Simulation summary

Formula; Symmetry; System; Theory; Remark; Result
Cd2ZnPt3Y2; Cm, no. 8; -; DFT-PBEsol; -; DOS within ~0.4 eV of EF 0.455 states/eV per atom
AlSc5N6; Pmmm, no. 47; point defect V_Al (q = 0), supercell of 48 atoms; TASK; doubtful; "net spin magnetisation per cell 0.466 μB; maximum site-projected spin moment 0.076 μB"
AgScTe2; R3m, no. 160; (11-20) surface plane, film 6.3 angstroms in thickness; r2SCAN+rVV10+SOC; doubtful: it includes the strain energy of another functional's geometry; surface energy per unit area 0.55 J/m^2
silver tetraiodozincate; Pmn21, no. 31; -; r2SCAN+D4; -; "computed max. energy gap near EF 2.593 eV; computed ε(lowest unoccupied) − ε(highest occupied) 2.593 eV"
Sc5As4Se; I4/m; neutral Sc vacancy (next to 4 As and 2 Se), 30-atom cell, from the pure elements; PET-OMAD-S (machine-learned potential); -; defect formation enthalpy ΔHf 3.82 eV
PdCu2SiTe4; I-42m, no. 121; point defect V_Si (q = 0), supercell of 32 atoms; DFT-PBEsol; -; DOS within ~0.4 eV of EF 0.619 states/eV per atom
SnBeSb2; I-42d, no. 122; (110) surface plane, film 6.4 angstroms in thickness; DFT-r2SCAN; -; electron work function 4.87 eV
Mo2CaO4; Imma, no. 74; -; LDA+U; -; maximum site-projected spin moment 1.430 μB
δ-MoN; P63mc; -; DFT-r2SCAN; -; DOS within ~0.4 eV of EF 0.363 states/eV per atom
Pd5Cu4; I4/mmm; neutral Cu-on-Pd antisite (next to 6 Cu and 6 Pd), 27-atom cell, Cu-rich; DFT-r2SCAN; -; defect formation enthalpy ΔHf -0.26 eV
Co3Pd5Ni2; P3m1; -; HSE12; -; "DOS within ~0.4 eV of EF 0.334 states/eV per atom; DOS spin polarization near EF -36.90 %; maximum site-projected spin moment 2.354 μB"
GaTlF6; R-3, no. 148; point defect Hg_Tl, 1 out of 4; DFT-r2SCAN; -; "net spin magnetisation per cell 1 μB; maximum site-projected spin moment 0.306 μB"